Calculated properties

When an unsupported 8-cation-layer (101) slab cleaved from ferroelectric o-Hf0.5Zr0.5O2 (Pca21) (polar axis c, Hf and Zr in alternate planes, with 1 × (O replaced by N on the positive face and H⁺ added on the negative face) per 37 Å² cell) is calculated with r²SCAN+rVV10 (remark: not checked against measurements), the change from the bulk in the spacing between cation layers 1 and 2 (counted from the polarization's positive face) is -8.1 %, the change from the bulk in the spacing between cation layers 2 and 3 (counted from the polarization's positive face) is 2.1 %, the change from the bulk in the spacing between cation layers 3 and 4 (counted from the polarization's positive face) is 0.3 %, the change from the bulk in the spacing between cation layers 4 and 5 (counted from the polarization's positive face) is 0.0 %, the change from the bulk in the spacing between cation layers 5 and 6 (counted from the polarization's positive face) is -1.5 % and the change from the bulk in the spacing between cation layers 6 and 7 (counted from the polarization's positive face) is 4.8 %.
We ran r²SCAN+rVV10 on an unsupported 4-cation-layer (010) slab cleaved from ferroelectric o-ZrO2 (Pca21) (polar axis along c, 2 O per surface replaced by 2 F each, per 27 Å² cell) (remark: not checked against measurements; it may have no barrier to the lower form; only metastable) and found that its change from the bulk in the spacing between cation layers 1 and 2 (counted from the face with the higher vacuum level) is 0.3 %, its change from the bulk in the spacing between cation layers 2 and 3 (counted from the face with the higher vacuum level) is -0.8 % and its change from the bulk in the spacing between cation layers 3 and 4 (counted from the face with the higher vacuum level) is 8.3 %.
When a free-standing (001) film of 6 cation layers cut from monoclinic (P21/c) HfO2 (in-plane lattice relaxed, with areas as cut, bare) is calculated with r²SCAN+rVV10 (remark: this method missed its lab check), the change from the bulk in the spacing between cation layers 1 and 2 (counted from the surface, mean of both faces) is 0.3 %, the change from the bulk in the spacing between cation layers 2 and 3 (counted from the surface, mean of both faces) is 4.4 % and the change from the bulk in the spacing between cation layers 3 and 4 (counted from the surface, mean of both faces) is 1.0 %.
When a free-standing (100) film of 8 cation layers cut from anatase (I41/amd) TiO2 (2×1 cell, with 2 × (O replaced by 2 F) on each face per 72 Å² cell) is calculated with r²SCAN+rVV10 (remark: not checked against measurements), the change from the bulk in the spacing between cation layers 1 and 2 (counted from the surface, mean of both faces) is -2.3 %, the change from the bulk in the spacing between cation layers 2 and 3 (counted from the surface, mean of both faces) is 3.3 %, the change from the bulk in the spacing between cation layers 3 and 4 (counted from the surface, mean of both faces) is -1.6 % and the change from the bulk in the spacing between cation layers 4 and 5 (counted from the surface, mean of both faces) is 1.9 %.
When a free-standing (10-11) film of 2 cation layers cut from hexagonal (P-3m1) La2O3 (indexed on a 3.9 × 3.9 × 6.1 Å cell, bare) is calculated with r²SCAN+rVV10 (remark: this method missed its lab check; the film left that phase as it relaxed, and what it became depends on the search), the change from the bulk in the spacing between cation layers 1 and 2 (counted from the surface, mean of both faces) is -80.0 %.
When an unsupported 6-cation-layer slab model of the (10-10) surface of α-Al2O3 (corundum, R-3c) (hkl relative to a 4.8 Å × 4.8 Å × 13.0 Å cell, unpassivated) is calculated with r²SCAN+rVV10 (remark: this method missed its lab check), the change from the bulk in the spacing between cation layers 1 and 2 (counted from the surface, mean of both faces) is -18.9 %, the change from the bulk in the spacing between cation layers 2 and 3 (counted from the surface, mean of both faces) is 16.0 % and the change from the bulk in the spacing between cation layers 3 and 4 (counted from the surface, mean of both faces) is -10.5 %.
When the 6-cation-layer free-standing (0001) slab of hexagonal wurtzite AlN (P63mc) (nothing adsorbed on either face) is calculated with r²SCAN+rVV10 (remark: this method missed its lab check; it may have no barrier to the lower form; only metastable), the change from the bulk in the spacing between cation layers 1 and 2 (counted from the polarization's positive face) is 0.2 %, the change from the bulk in the spacing between cation layers 2 and 3 (counted from the polarization's positive face) is -1.6 %, the change from the bulk in the spacing between cation layers 3 and 4 (counted from the polarization's positive face) is -1.6 %, the change from the bulk in the spacing between cation layers 4 and 5 (counted from the polarization's positive face) is -1.4 % and the change from the bulk in the spacing between cation layers 5 and 6 (counted from the polarization's positive face) is -1.8 %.
We ran r²SCAN+rVV10 on a substrate-free GeO2 film (tetragonal rutile, P42/mnm) with (101) orientation and 7 layers of cations (nothing adsorbed on either face) (remark: this method missed its lab check) and found that its change from the bulk in the spacing between cation layers 1 and 2 (counted from the surface, mean of both faces) is 0.0 %, its change from the bulk in the spacing between cation layers 2 and 3 (counted from the surface, mean of both faces) is 0.4 % and its change from the bulk in the spacing between cation layers 3 and 4 (counted from the surface, mean of both faces) is -0.1 %.
When the 2-cation-layer free-standing (0001) slab of hexagonal wurtzite GaN (P63mc) (bare, faces named by its polarization as cut) is calculated with r²SCAN+rVV10 (remark: this method missed its lab check; the film left that phase as it relaxed, and what it became depends on the search), the change from the bulk in the spacing between cation layers 1 and 2 (counted from the polarization's positive face) is -8.2 %.